Relaxed structures from a DFT study of interstitial C at the 1/2⟨110⟩ 60° dislocation in Au (Fm-3m)

They can include metastable forms and reference structures, such as a clean host or a free molecule. Learned potentials proposed many of the starting structures, and made any amorphous part.

The defect in the dipole's cell (Au630C), relaxed in PBEsol with the first 423 atoms held:
631
Lattice="43.9403 0 -0.7218 1.2405 28.2963 0.7132 0 0 8.6613" pbc="T T T"
Au 20.598 1.246 -0.286
Au 22.343 3.484 -0.265
Au 42.462 10.467 -0.264
Au 44.093 12.923 -0.321
Au 37.706 3.279 -0.156
Au 29.203 5.614 -0.243
Au 34.266 5.583 -0.192
Au 24.117 5.735 -0.234
Au 30.933 7.942 -0.177
Au 25.957 8.037 -0.189
Au 40.888 8.031 -0.162
Au 37.557 10.347 -0.157
Au 41.219 1.049 -0.068
Au 39.33 5.637 -0.109
Au 35.922 7.942 -0.146
Au 27.719 10.375 -0.126
Au 42.842 3.41 -0.025
Au 24.541 12.894 -0.036
Au 21.354 15.452 0.074
Au 19.93 20.302 0.224
Au 3.418 10.666 0.269
Au 21.758 22.606 0.272
Au 1.867 8.208 0.388
Au 1.799 15.387 0.369
Au 20.11 27.293 0.397
Au 0.494 5.775 0.713
Au 44.384 24.811 0.692
Au 2.457 1.239 0.805
Au 4.097 3.591 0.917
Au 23.183 1.144 1.118
Au 7.662 1.351 1.085
Au 18.012 1.334 1.193
Au 12.848 1.4 1.218
Au 24.919 3.391 1.15
Au 19.751 3.582 1.217
Au 31.735 5.588 1.218
Au 26.666 5.664 1.198
Au 21.545 5.822 1.233
Au 5.761 5.899 1.224
Au 43.357 8.107 1.224
Au 40.011 10.398 1.245
Au 41.647 12.837 1.196
Au 43.294 15.285 1.17
Au 9.334 3.659 1.262
Au 14.542 3.7 1.284
Au 36.798 5.597 1.295
Au 16.305 5.97 1.303
Au 33.429 7.931 1.283
Au 28.44 7.978 1.257
Au 38.409 7.977 1.301
Au 23.492 8.119 1.263
Au 18.646 8.322 1.307
Au 25.274 10.454 1.323
Au 43.805 1.14 1.448
Au 40.27 3.332 1.357
Au 41.872 5.698 1.374
Au 11.007 5.981 1.366
Au 9.122 8.33 1.445
Au 13.89 8.419 1.369
Au 20.42 10.669 1.357
Au 15.572 10.831 1.417
Au 22.11 13.006 1.426
Au 10.721 10.801 1.496
Au 12.356 13.234 1.533
Au 17.24 13.196 1.471
Au 18.917 15.545 1.533
Au 4.005 22.616 1.545
Au 2.067 27.171 1.468
Au 5.866 10.718 1.619
Au 7.485 13.149 1.627
Au 9.132 15.587 1.625
Au 14.023 15.634 1.564
Au 20.619 17.889 1.6
Au 10.79 18.008 1.618
Au 15.715 18.008 1.606
Au 7.477 20.34 1.625
Au 12.456 20.394 1.639
Au 9.081 22.722 1.625
Au 5.604 24.982 1.56
Au 7.237 27.334 1.633
Au 4.296 8.295 1.67
Au 4.246 15.476 1.737
Au 5.88 17.917 1.686
Au 2.531 20.204 1.712
Au 17.445 20.357 1.665
Au 14.144 22.739 1.703
Au 19.211 22.674 1.725
Au 10.732 25.063 1.705
Au 0.971 10.565 1.813
Au 2.598 13.026 1.765
Au 0.98 17.745 1.847
Au 20.953 24.951 1.775
Au 15.841 25.058 1.786
Au 22.688 27.201 1.808
Au 12.407 27.382 1.825
Au 17.54 27.356 1.858
Au 43.414 27.073 2.108
Au 1.488 3.501 2.22
Au 3.093 5.848 2.314
Au 5.052 1.319 2.366
Au 20.598 1.246 2.601
Au 10.262 1.38 2.627
Au 22.343 3.484 2.622
Au 6.723 3.623 2.591
Au 29.203 5.614 2.644
Au 42.462 10.467 2.623
Au 44.093 12.923 2.566
Au 15.429 1.388 2.66
Au 37.706 3.279 2.731
Au 11.938 3.695 2.737
Au 17.148 3.66 2.698
Au 34.266 5.583 2.695
Au 24.117 5.735 2.653
Au 18.942 5.908 2.709
Au 30.933 7.942 2.711
Au 35.922 7.942 2.741
Au 25.957 8.037 2.698
Au 40.888 8.031 2.725
Au 21.054 8.219 2.725
Au 37.557 10.347 2.73
Au 41.219 1.049 2.819
Au 39.33 5.637 2.779
Au 8.383 5.939 2.796
Au 13.651 5.997 2.784
Au 11.514 8.386 2.846
Au 16.263 8.397 2.781
Au 27.719 10.375 2.761
Au 22.843 10.556 2.78
Au 17.998 10.77 2.828
Au 42.842 3.41 2.863
Au 13.146 10.839 2.897
Au 24.541 12.894 2.851
Au 19.678 13.114 2.891
Au 14.798 13.238 2.943
Au 1.439 22.538 2.922
Au 3.031 24.902 2.941
Au 6.713 8.3 2.967
Au 8.297 10.752 2.992
Au 9.92 13.196 3.019
Au 21.354 15.452 2.961
Au 11.576 15.624 3.033
Au 16.472 15.608 2.99
Au 18.173 17.963 3.049
Au 6.548 22.679 3.028
Au 4.653 27.264 2.984
Au 5.044 13.1 3.134
Au 6.69 15.538 3.118
Au 8.333 17.971 3.086
Au 13.252 18.023 3.052
Au 4.998 20.283 3.091
Au 19.93 20.302 3.111
Au 9.963 20.378 3.069
Au 14.952 20.387 3.098
Au 11.613 22.74 3.112
Au 8.168 25.039 3.072
Au 3.418 10.666 3.156
Au 3.428 17.845 3.199
Au 21.758 22.606 3.159
Au 16.676 22.719 3.165
Au 18.393 25.019 3.232
Au 13.289 25.069 3.204
Au 9.827 27.364 3.191
Au 1.867 8.208 3.275
Au 1.799 15.387 3.256
Au 20.11 27.293 3.284
Au 14.975 27.384 3.3
Au 0.494 5.775 3.6
Au 44.384 24.811 3.579
Au 2.457 1.239 3.692
Au 4.097 3.591 3.804
Au 23.183 1.144 4.005
Au 7.662 1.351 3.972
Au 24.919 3.391 4.037
Au 18.012 1.334 4.08
Au 12.848 1.4 4.105
Au 19.751 3.582 4.104
Au 9.334 3.659 4.149
Au 31.735 5.588 4.105
Au 26.666 5.664 4.085
Au 21.545 5.822 4.12
Au 5.761 5.899 4.111
Au 28.44 7.978 4.144
Au 43.357 8.107 4.111
Au 40.011 10.398 4.132
Au 41.647 12.837 4.083
Au 43.294 15.285 4.057
Au 40.27 3.332 4.244
Au 14.542 3.7 4.171
Au 36.798 5.597 4.182
Au 16.305 5.97 4.191
Au 33.429 7.931 4.17
Au 38.409 7.977 4.188
Au 23.492 8.119 4.15
Au 18.646 8.322 4.194
Au 25.274 10.454 4.21
Au 20.42 10.669 4.245
Au 43.805 1.14 4.335
Au 41.872 5.698 4.261
Au 11.007 5.981 4.253
Au 9.122 8.33 4.332
Au 13.89 8.419 4.257
Au 15.572 10.831 4.304
Au 22.11 13.006 4.313
Au 10.721 10.801 4.383
Au 12.356 13.234 4.42
Au 17.24 13.196 4.358
Au 18.917 15.545 4.42
Au 4.005 22.616 4.433
Au 5.604 24.982 4.447
Au 2.067 27.171 4.355
Au 5.866 10.718 4.506
Au 7.485 13.149 4.514
Au 9.132 15.587 4.512
Au 14.023 15.634 4.451
Au 20.619 17.889 4.487
Au 10.79 18.008 4.505
Au 15.715 18.008 4.493
Au 7.477 20.34 4.512
Au 12.456 20.394 4.526
Au 9.081 22.722 4.512
Au 7.237 27.334 4.52
Au 4.296 8.295 4.557
Au 4.246 15.476 4.624
Au 5.88 17.917 4.573
Au 2.531 20.204 4.599
Au 17.445 20.357 4.552
Au 14.144 22.739 4.59
Au 19.211 22.674 4.612
Au 10.732 25.063 4.592
Au 0.971 10.565 4.7
Au 2.598 13.026 4.652
Au 0.98 17.745 4.734
Au 20.953 24.951 4.662
Au 15.841 25.058 4.673
Au 22.688 27.201 4.695
Au 12.407 27.382 4.712
Au 17.54 27.356 4.746
Au 43.414 27.073 4.996
Au 1.488 3.501 5.107
Au 3.093 5.848 5.201
Au 5.052 1.319 5.253
Au 20.598 1.246 5.488
Au 10.262 1.38 5.514
Au 15.429 1.388 5.547
Au 22.343 3.484 5.51
Au 6.723 3.623 5.478
Au 29.203 5.614 5.531
Au 24.117 5.735 5.54
Au 42.462 10.467 5.51
Au 44.093 12.923 5.453
Au 37.706 3.279 5.618
Au 11.938 3.695 5.624
Au 17.148 3.66 5.586
Au 34.266 5.583 5.582
Au 18.942 5.908 5.596
Au 30.933 7.942 5.598
Au 35.922 7.942 5.628
Au 25.957 8.037 5.586
Au 40.888 8.031 5.612
Au 21.054 8.219 5.612
Au 37.557 10.347 5.617
Au 27.719 10.375 5.648
Au 41.219 1.049 5.706
Au 39.33 5.637 5.666
Au 8.383 5.94 5.683
Au 13.651 5.997 5.671
Au 11.514 8.386 5.733
Au 16.263 8.397 5.668
Au 22.843 10.556 5.667
Au 17.998 10.77 5.715
Au 24.541 12.894 5.738
Au 42.842 3.41 5.75
Au 13.145 10.839 5.784
Au 19.678 13.114 5.778
Au 14.798 13.238 5.83
Au 21.354 15.452 5.848
Au 1.439 22.538 5.809
Au 3.031 24.902 5.828
Au 6.713 8.3 5.855
Au 8.297 10.752 5.879
Au 9.92 13.196 5.906
Au 11.576 15.624 5.92
Au 16.472 15.608 5.877
Au 13.252 18.023 5.939
Au 18.173 17.963 5.936
Au 6.548 22.679 5.916
Au 4.653 27.264 5.871
Au 3.418 10.666 6.043
Au 5.044 13.1 6.021
Au 6.69 15.538 6.005
Au 8.333 17.971 5.973
Au 4.998 20.283 5.978
Au 19.93 20.302 5.998
Au 9.963 20.378 5.956
Au 14.952 20.387 5.985
Au 21.758 22.606 6.046
Au 11.613 22.74 5.999
Au 8.168 25.039 5.959
Au 1.799 15.387 6.143
Au 3.428 17.845 6.086
Au 16.676 22.719 6.052
Au 18.393 25.019 6.119
Au 13.289 25.069 6.091
Au 9.827 27.364 6.078
Au 1.867 8.208 6.162
Au 20.11 27.293 6.171
Au 14.975 27.384 6.187
Au 0.494 5.775 6.487
Au 44.384 24.811 6.466
Au 2.457 1.239 6.579
Au 4.097 3.591 6.692
Au 23.183 1.144 6.893
Au 7.662 1.351 6.859
Au 24.919 3.391 6.925
Au 43.294 15.285 6.944
Au 18.012 1.334 6.968
Au 12.848 1.4 6.992
Au 19.751 3.582 6.991
Au 9.334 3.659 7.037
Au 31.735 5.588 6.992
Au 26.666 5.664 6.973
Au 21.545 5.822 7.007
Au 5.761 5.899 6.998
Au 28.44 7.978 7.031
Au 23.492 8.119 7.038
Au 43.357 8.107 6.999
Au 40.011 10.398 7.019
Au 41.647 12.837 6.971
Au 40.27 3.332 7.131
Au 14.542 3.7 7.058
Au 36.798 5.597 7.069
Au 41.872 5.698 7.149
Au 11.007 5.981 7.14
Au 16.305 5.97 7.078
Au 33.429 7.931 7.057
Au 38.409 7.977 7.075
Au 18.646 8.322 7.081
Au 13.89 8.419 7.144
Au 25.274 10.454 7.098
Au 20.42 10.669 7.131
Au 43.805 1.14 7.223
Au 9.122 8.33 7.219
Au 15.572 10.831 7.191
Au 22.11 13.006 7.2
Au 17.24 13.196 7.245
Au 2.067 27.171 7.242
Au 10.721 10.801 7.27
Au 12.356 13.234 7.307
Au 18.917 15.545 7.307
Au 14.023 15.634 7.338
Au 4.005 22.616 7.32
Au 5.604 24.982 7.334
Au 4.296 8.295 7.444
Au 5.866 10.718 7.393
Au 7.485 13.149 7.402
Au 9.132 15.587 7.399
Au 20.619 17.889 7.374
Au 10.79 18.008 7.392
Au 15.715 18.008 7.38
Au 7.477 20.34 7.399
Au 12.456 20.394 7.413
Au 17.445 20.357 7.439
Au 9.081 22.722 7.399
Au 7.237 27.334 7.407
Au 2.598 13.026 7.539
Au 4.246 15.476 7.511
Au 5.88 17.917 7.461
Au 2.531 20.204 7.486
Au 14.144 22.739 7.477
Au 19.211 22.674 7.499
Au 20.953 24.951 7.549
Au 10.732 25.063 7.479
Au 0.971 10.565 7.586
Au 0.98 17.745 7.621
Au 15.841 25.058 7.56
Au 22.688 27.201 7.582
Au 12.407 27.382 7.599
Au 17.54 27.356 7.633
Au 43.414 27.073 7.883
Au 1.488 3.502 7.994
Au 5.052 1.319 8.14
Au 3.093 5.848 8.088
Au 10.262 1.38 8.401
Au 15.429 1.388 8.434
Au 6.723 3.623 8.365
Au 11.938 3.695 8.511
Au 17.148 3.66 8.472
Au 18.942 5.908 8.483
Au 21.054 8.219 8.499
Au 8.383 5.939 8.569
Au 13.651 5.997 8.558
Au 11.514 8.386 8.62
Au 16.263 8.397 8.555
Au 22.843 10.556 8.554
Au 17.998 10.77 8.602
Au 6.713 8.3 8.741
Au 13.146 10.839 8.671
Au 19.678 13.114 8.665
Au 14.798 13.238 8.717
Au 1.439 22.538 8.695
Au 3.031 24.902 8.715
Au 8.297 10.752 8.766
Au 9.92 13.196 8.793
Au 11.576 15.624 8.807
Au 16.472 15.608 8.764
Au 13.252 18.023 8.826
Au 18.173 17.963 8.823
Au 9.963 20.378 8.843
Au 6.548 22.679 8.802
Au 8.168 25.039 8.846
Au 4.653 27.264 8.757
Au 5.044 13.1 8.908
Au 6.69 15.538 8.892
Au 8.333 17.971 8.86
Au 4.998 20.283 8.865
Au 14.952 20.387 8.872
Au 11.613 22.74 8.886
Au 16.676 22.719 8.939
Au 3.428 17.845 8.973
Au 18.393 25.019 9.006
Au 13.289 25.069 8.977
Au 9.827 27.364 8.965
Au 14.975 27.384 9.074
Au 30.904 0.943 -0.359
Au 25.762 1.056 -0.353
Au 36.043 0.956 -0.253
Au 27.485 3.322 -0.304
Au 32.591 3.254 -0.271
Au 39.203 12.775 -0.186
Au 40.849 15.209 -0.2
Au 42.474 17.643 -0.221
Au 32.639 10.296 -0.127
Au 29.42 12.717 -0.065
Au 34.32 12.686 -0.103
Au 35.974 15.121 -0.087
Au 37.594 17.562 -0.06
Au 31.094 15.065 -0.013
Au 26.215 15.224 0.033
Au 32.753 17.421 0.046
Au 39.181 20.003 -0.042
Au 27.883 17.564 0.102
Au 23.048 17.785 0.144
Au 34.362 19.927 0.124
Au 29.574 19.94 0.172
Au 24.811 20.124 0.208
Au 26.898 22.439 0.232
Au 32.149 22.352 0.242
Au 37.59 22.388 0.189
Au 33.945 24.618 0.213
Au 28.703 24.693 0.248
Au 23.523 24.864 0.307
Au 35.614 26.933 0.325
Au 30.441 26.954 0.282
Au 25.27 27.105 0.33
Au 39.199 24.714 0.379
Au 42.783 22.464 0.591
Au 40.83 27.015 0.562
Au 33.468 0.933 1.119
Au 28.337 0.988 1.077
Au 30.041 3.273 1.148
Au 35.144 3.258 1.222
Au 38.632 0.989 1.291
Au 30.175 10.32 1.319
Au 35.103 10.308 1.309
Au 36.761 12.736 1.307
Au 38.408 15.165 1.303
Au 40.028 17.59 1.313
Au 41.596 20.014 1.259
Au 31.872 12.681 1.364
Au 26.978 12.794 1.392
Au 33.545 15.07 1.402
Au 35.176 17.543 1.435
Au 28.653 15.137 1.455
Au 23.784 15.338 1.499
Au 30.313 17.491 1.513
Au 36.768 19.996 1.493
Au 25.467 17.671 1.57
Au 31.961 19.877 1.583
Au 27.207 20.022 1.634
Au 29.526 22.38 1.646
Au 34.93 22.363 1.604
Au 22.383 20.223 1.663
Au 40.151 22.414 1.75
Au 24.319 22.525 1.699
Au 31.303 24.641 1.671
Au 36.566 24.667 1.705
Au 26.108 24.773 1.719
Au 33.023 26.918 1.727
Au 27.855 27.021 1.743
Au 38.215 26.972 1.869
Au 41.784 24.733 2
Au 30.904 0.94 2.53
Au 25.764 1.054 2.535
Au 44.025 20.097 2.546
Au 36.042 0.953 2.634
Au 27.485 3.32 2.585
Au 32.59 3.253 2.616
Au 39.203 12.778 2.701
Au 40.848 15.211 2.687
Au 42.473 17.642 2.666
Au 32.64 10.299 2.761
Au 29.421 12.723 2.822
Au 34.323 12.692 2.783
Au 35.974 15.144 2.799
Au 37.6 17.563 2.827
Au 39.178 20.002 2.847
Au 31.097 15.084 2.871
Au 26.217 15.226 2.92
Au 32.75 17.475 2.92
Au 27.889 17.568 2.986
Au 23.046 17.785 3.031
Au 29.591 19.946 3.047
Au 34.356 19.956 2.981
Au 24.808 20.125 3.093
Au 32.204 22.329 3.059
Au 26.913 22.444 3.115
Au 37.544 22.38 3.058
Au 33.925 24.624 3.099
Au 28.694 24.7 3.135
Au 23.525 24.864 3.194
Au 35.608 26.931 3.216
Au 30.437 26.955 3.169
Au 25.271 27.105 3.218
Au 39.171 24.699 3.262
Au 40.82 27.007 3.447
Au 42.788 22.462 3.473
Au 33.465 0.932 4.006
Au 28.338 0.984 3.966
Au 30.041 3.273 4.034
Au 35.143 3.257 4.108
Au 41.599 20.01 4.144
Au 38.631 0.988 4.176
Au 30.175 10.321 4.204
Au 35.103 10.311 4.195
Au 31.871 12.686 4.248
Au 36.762 12.735 4.189
Au 38.408 15.165 4.193
Au 40.028 17.59 4.202
Au 26.978 12.794 4.279
Au 28.653 15.137 4.34
Au 33.542 15.078 4.279
Au 35.175 17.538 4.327
Au 23.784 15.337 4.385
Au 30.312 17.491 4.398
Au 31.963 19.877 4.449
Au 36.77 19.994 4.376
Au 25.466 17.671 4.454
Au 27.205 20.021 4.51
Au 29.523 22.376 4.529
Au 34.921 22.359 4.45
Au 31.296 24.639 4.545
Au 22.383 20.223 4.551
Au 40.169 22.414 4.628
Au 24.319 22.525 4.584
Au 36.561 24.662 4.594
Au 26.107 24.773 4.608
Au 33.02 26.912 4.618
Au 27.853 27.02 4.635
Au 38.212 26.968 4.756
Au 41.794 24.734 4.882
Au 30.904 0.941 5.417
Au 25.762 1.056 5.423
Au 44.026 20.097 5.434
Au 36.038 0.954 5.519
Au 27.485 3.32 5.471
Au 32.59 3.254 5.503
Au 32.639 10.298 5.646
Au 39.203 12.775 5.588
Au 40.848 15.209 5.575
Au 42.474 17.642 5.553
Au 29.42 12.719 5.709
Au 34.321 12.69 5.667
Au 35.975 15.121 5.684
Au 37.595 17.564 5.716
Au 39.185 20 5.731
Au 31.094 15.072 5.757
Au 26.215 15.224 5.807
Au 32.752 17.436 5.794
Au 34.373 19.933 5.829
Au 27.881 17.562 5.87
Au 23.047 17.785 5.918
Au 29.565 19.933 5.921
Au 32.155 22.351 5.881
Au 37.601 22.386 5.929
Au 24.812 20.124 5.98
Au 26.896 22.437 5.998
Au 33.937 24.614 5.986
Au 28.701 24.692 6.02
Au 39.209 24.711 6.143
Au 23.523 24.864 6.081
Au 35.608 26.928 6.104
Au 30.44 26.952 6.06
Au 25.269 27.105 6.106
Au 40.833 27.016 6.332
Au 42.79 22.462 6.364
Au 33.466 0.935 6.893
Au 28.335 0.986 6.852
Au 30.04 3.273 6.921
Au 35.144 3.259 6.995
Au 41.601 20.011 7.032
Au 38.638 0.998 7.064
Au 30.175 10.318 7.091
Au 35.102 10.31 7.082
Au 31.87 12.677 7.136
Au 36.762 12.729 7.079
Au 38.407 15.163 7.08
Au 40.027 17.589 7.089
Au 26.976 12.793 7.166
Au 28.651 15.132 7.229
Au 33.541 15.06 7.169
Au 35.168 17.51 7.208
Au 23.784 15.338 7.272
Au 30.299 17.467 7.288
Au 25.468 17.673 7.342
Au 31.903 19.736 7.335
Au 36.772 19.975 7.261
Au 27.207 20.023 7.406
Au 22.385 20.223 7.437
C 33.293 21.353 7.393
Au 29.481 22.369 7.417
Au 35.107 22.416 7.357
Au 31.303 24.629 7.44
Au 40.168 22.414 7.522
Au 24.316 22.525 7.473
Au 36.634 24.695 7.479
Au 26.108 24.77 7.494
Au 33.024 26.911 7.503
Au 27.855 27.017 7.519
Au 38.236 26.991 7.642
Au 41.793 24.735 7.772
Au 44.025 20.099 8.322
